## Ca2BiSb (R3m)
DFT (LDA) results
remark: doubtful: it includes the strain energy of another functional's geometry
energy of formation: -0.8 eV/atom

## SrCo2Ga3 (Cmcm), neutral strontium vacancy, supercell of 24 atoms
DFT (r2SCAN) results
mean outward shift of the defect site's first shell of neighbours: -0.056 Å
largest shift of a host atom: 0.404 Å

## Mg3Ga, (111) film, about 12 Å thick, with In for the outermost Ga
hybrid DFT (HSE06) results
remark: doubtful
density of states within about 0.2 eV of the Fermi level: 0.299 states/eV per atom

## Hf2Pt3Pd, (110)-oriented film, ca. 7 Å thick
DFT (LDA) results
computed band gap: 0.0 eV

## chalcostibite CuSbS2 (Pnma), Ti substituting for Cu, 12.5% Ti
DFT (r2SCAN) results
lattice constant a: 6.179 Å
lattice constant b: 3.809 Å
lattice constant c: 14.31 Å
mean distance from the doped site to its 4 nearest neighbours: 2.427 Å
change in volume per atom: 0.224 %

## (1 0 0) stannite Cu2HgSiTe4 surface, film thickness 12.2 Å
DFT-PBEsol results
electron affinity: 4.7 eV

## Cd3Hg3S4Te2 (P3m1), Bi substituting for Te (site 1 of 2), 1 in 6
DFT (r2SCAN) results
lattice constant a: 4.306 Å
lattice constant c: 21.48 Å
mean distance from the doped site to its 4 nearest neighbours: 2.809 Å
change in volume per atom: 0.104 %

## Sc2Ge2O7 (Fd-3m)
LAK results
onset of strong absorption (10 per μm): 5.393 eV
reflectance at 589 nm: 12.13 %
refractive index at 589 nm: 2.069
extinction coefficient at 589 nm: 0.000
refractive index at 193 nm: 2.487
extinction coefficient at 193 nm: 1.184
experimental value: Sc2Ge2O7 (C2/m): refractive index = 1.847

## ThCd2 (P6/mmm), (11-20) surface, 10.0 Å film
DFT (r2SCAN) results
surface energy: 1.0 J/m2

## Y4PdCu2Zn, (11-20) film, about 7 Å thick ({110} on the underlying cubic axes), with Li for the outermost Cu
DFT (LDA) results
density of states within about 0.2 eV of the Fermi level: 1.026 states/eV per atom
largest spin moment on one atom: 0.001 μB

## Ba2LaRuO6 (R-3), substitutional vanadium impurity at the ruthenium site, 1 in every 4 substituted
r2SCAN+rVV10 results
remark: not the ground state
net spin moment of the cell: 9 μB
largest spin moment on one atom: 1.804 μB

## Zr3Ru4Ga (P4/mmm)
DFT-PBEsol results
density of states within about 0.4 eV of the Fermi level: 0.323 states/eV per atom

## Y3Zn9Al2 (C2/m), neutral yttrium vacancy (17-fold site), supercell of 28 atoms
vdW-DF2 results
density of states within about 0.4 eV of the Fermi level: 0.520 states/eV per atom

## (11-20) Tl2CrF6 surface (P-3m1), film thickness 8.7 Å
hybrid DFT (HSE06) results
electron affinity: 5.8 eV

## Co7Ag3 (Amm2)
EAM (force field) results
volume: 13 Å³/atom

## GaSn2Bi (I-42d)
BEEF-vdW results
density of states within about 0.4 eV of the Fermi level: 0.200 states/eV per atom